Computed values

Task: estimate the r2SCAN meta-GGA result for SnO2 (P42/mnm) with Se on 4.17% of the Sn sites (1.1×10²¹ cm⁻³) (periodic array of neutral dopants, at the undoped r2SCAN lattice, site symmetry mmm) (remark: not checked against measurements).
Answer: average bond length around Se 2.041 Å, minimum nearest-neighbour distance of Se 2.034 Å, maximum nearest-neighbor (NN) distance d_max of Se 2.044 Å, magnitude of the Se off-centring from the lattice site 0.00 Å and average distance from the original host atom to its nearest neighbors before substitution 2.064 Å